Computed values

Compound, Space group, System, Theory, Remark, Axial ⁹¹Zr hyperfine coupling b (A∥ = a + 2b) [MHz]
monoclinic ZrO2, #14, "C dopant on an O site adjacent to a C dopant on an O site (CO–CO), charge -1, spin 1/2, on the O site with 4 Zr at a mean 2.21 Å and the O site with 3 Zr at a mean 2.09 Å, about C1 symmetry, nucleus: Zr with 6 O at 2.11 to 2.21 Å and 1 C at 2.41 Å, 2.95 Å from the atom with the most spin", DFT-HSE06, "hardly checked against measurements for such a metal; this charge is never the stable one; the orbital term is left out, and may be large; the isotropic part lacks core polarization", -6.28